{"formula": "Hf2ZrSSe5", "sg": "P3m1, trigonal", "case": "+1.5% biaxial strain parallel to (0001)", "xc": "PBE+D3(BJ)", "calculated band gap [eV]": 0.34}
{"formula": "CoNiIn2", "sg": "P4/mmm, tetragonal", "xc": "LDA", "magnetization M [μB per atom]": 0.10}
{"formula": "cuprite-type disilver oxide", "xc": "LDA", "remark": "doubtful", "C11 [GPa]": 104.1, "C12 [GPa]": 103.1}
{"formula": "ordered Na0.5Li0.5MgF3", "sg": "Amm2, orthorhombic", "case": "pressurized to 2.5 GPa", "xc": "r2SCAN", "calculated band gap [eV]": 8.40}
{"formula": "CaCo2SnO6", "sg": "R32, rhombohedral", "xc": "r2SCAN", "calculated band gap [eV]": 0.68}
{"formula": "GeHf2O6", "sg": "C2, monoclinic", "xc": "SevenNet-l3i5 (machine-learned potential)", "mean atomic volume [Å³/atom]": 20.9}
{"formula": "MoTeSe", "sg": "P3m1, trigonal", "xc": "optB88-vdW", "formation energy per atom [eV atom⁻¹]": -0.22}
{"formula": "HfZrNb2O8", "sg": "P2/m", "xc": "PBE", "mean atomic volume [Å³/atom]": 10.7}
{"formula": "ordered Ta0.5Nb0.5N", "sg": "P-6m2, hexagonal", "xc": "revPBE", "D(E) averaged from about 0.2 eV below to about 0.2 eV above EF [states/eV per atom]": 0.191, "mean Fermi speed [10⁵ m/s]": 4.363}
{"formula": "ordered PbHf0.5Zr0.5O3", "sg": "Fm-3m, cubic", "xc": "PBEsol", "formation energy per atom [eV atom⁻¹]": -2.55}
{"formula": "gold dioxide (AuO2)", "sg": "Cmcm, orthorhombic", "xc": "rev-vdW-DF2", "D(E) averaged from about 0.2 eV below to about 0.2 eV above EF [states/eV per atom]": 0.783}
{"formula": "Ge9Si", "sg": "R3m", "xc": "HSE06", "calculated band gap [eV]": 0.91}